{"formula": "TbPdGa", "sg": "Pnma", "xc": "DFT (r2SCAN)", "modulus of rigidity (G) [GPa]": 24, "modulus of elasticity [GPa]": 66}
{"formula": "triclinic Ti₅W₄O₁₂(PO₄)₇", "sg": "P1", "xc": "r2SCAN+U", "modulus of rigidity (G) [GPa]": 55, "modulus of elasticity [GPa]": 127}
{"formula": "SnGe", "sg": "F-43m", "xc": "DFT (r2SCAN)", "modulus of rigidity (G) [GPa]": 36, "modulus of elasticity [GPa]": 88}
{"formula": "LiAl2O2N", "sg": "Cmc21", "xc": "r2SCAN+rVV10", "modulus of rigidity (G) [GPa]": 77, "modulus of elasticity [GPa]": 193}
{"formula": "orthorhombic TiNbGe₄", "sg": "F222", "xc": "r2SCAN+rVV10", "modulus of rigidity (G) [GPa]": 99, "modulus of elasticity [GPa]": 241}
{"formula": "Li4MgIn2GeTe2S6", "sg": "P2", "xc": "r2SCAN+rVV10", "modulus of rigidity (G) [GPa]": 17, "modulus of elasticity [GPa]": 46}
{"formula": "ZnCO3", "sg": "P3121", "xc": "DFT (r2SCAN)", "modulus of rigidity (G) [GPa]": 19, "modulus of elasticity [GPa]": 47}
{"formula": "laitakarite (Bi₄Se₂S)", "xc": "r2SCAN+D4", "modulus of rigidity (G) [GPa]": 17, "modulus of elasticity [GPa]": 44}
{"formula": "FeB-type LaSi", "sg": "Pnma", "xc": "r2SCAN+rVV10", "modulus of rigidity (G) [GPa]": 42, "modulus of elasticity [GPa]": 106}
{"formula": "Ta2Nb3Ni17TlSb2", "sg": "P4/mmm", "xc": "DFT (r2SCAN)", "modulus of rigidity (G) [GPa]": 52, "modulus of elasticity [GPa]": 135}
{"formula": "orthorhombic Tb₂Ni₂Al", "sg": "Immm", "xc": "DFT (r2SCAN)", "modulus of rigidity (G) [GPa]": 38, "modulus of elasticity [GPa]": 100}
{"formula": "rhombohedral Ba₂Co₇As₂₄", "sg": "R3̄", "xc": "DFT (LDA)", "modulus of rigidity (G) [GPa]": 78, "modulus of elasticity [GPa]": 191}
{"formula": "CsPt4InSn4", "sg": "P-6m2", "xc": "r2SCAN+rVV10", "modulus of rigidity (G) [GPa]": 16, "modulus of elasticity [GPa]": 44}
{"formula": "rhombohedral Zr₄W₃Re₅", "sg": "R3̄m", "xc": "DFT (r2SCAN)", "modulus of rigidity (G) [GPa]": 66, "modulus of elasticity [GPa]": 182}
{"formula": "orthorhombic Cs₄HfIn₄SiP₈", "sg": "I222", "xc": "r2SCAN+rVV10", "modulus of rigidity (G) [GPa]": 17, "modulus of elasticity [GPa]": 43}
{"formula": "triclinic CuPtO₃", "sg": "P1̄", "xc": "r2SCAN+U", "modulus of rigidity (G) [GPa]": 59, "modulus of elasticity [GPa]": 158}